Simulation summary

rev-vdW-DF2 gives monoclinic Sc2TaNbSe8 in C2, No. 5 (remark: doubtful: it includes the strain energy of another functional's geometry) a heat of formation of -0.98 eV atom⁻¹.

DFT (LDA) gives orthorhombic Pd3Cu in Pmm2, No. 25 an electronic density of states near the Fermi level (within about 0.2 eV) of 1.442 states/eV per atom and an average band velocity magnitude at EF of 2.373 10⁵ m/s.

SCAN+rVV10 predicts that rhombohedral Li2CN2 in R-3m, No. 166 has a calculated bandgap energy of 4.38 eV.

r²SCAN+D3(BJ) predicts that tetragonal Hf3Se2 in I4/mmm, No. 139 (+1.5% uniaxial strain along [110], other dimensions held) has a lowest zone-centre optic mode frequency (negative when imaginary) of 70.79 cm-1.

hybrid DFT (HSE06) gives cubic ScRhCu4 in F-43m, No. 216 a heat of formation of -0.29 eV atom⁻¹.

PET-MAD-S 1.6 (machine-learned potential) gives rhombohedral ordered Ga0.75Al0.25N in R-3m, No. 166 a lattice thermal conductivity (κxx + κyy + κzz)/3 at 300 K of 9.666 W/m·K, a phonon thermal conductivity κph in the plane normal to c at 300 K of 10.40 W/m·K, a lattice thermal conductivity κL along c at 300 K of 8.196 W/m·K and an isotopically pure lattice thermal conductivity κ_pure at 300 K, averaged over x, y and z of 9.709 W/m·K.

DFT (LDA) predicts that cubic HfPtCuIn in F-43m, No. 216 has a lowest zone-centre optic mode frequency (negative when imaginary) of 98.10 cm-1.

rev-vdW-DF2 gives NbIr3 in Pm-3m (+2% uniaxial strain along [110]) a calculated bandgap energy of 0.00 eV.

hybrid DFT (HSE06) predicts that orthorhombic ordered Hf0.25Zr0.75C in Cmmm, No. 65 has an electronic density of states near the Fermi level (within about 0.2 eV) of 0.101 states/eV per atom.

MS-PBEl predicts that tetragonal Sr2Ca2SbBiO in I4mm, No. 107 (-1% uniaxial strain along [001]) has an E_strained − E_unstrained of 0.694 meV per atom and a uniaxial stress (+ tensile, − compressive) of -0.706 GPa.

DFT (r2SCAN) gives orthorhombic AgAlSTe in I2_12_12_1, No. 24 a hole effective mass mh* harmonically averaged over directions of 0.540 mₑ.

DFT (LDA) gives B3 MgTe (+1.2% uniaxial strain along [110]) an E_strained − E_unstrained of 0.450 meV per atom and a uniaxial stress (+ tensile, − compressive) of 0.407 GPa.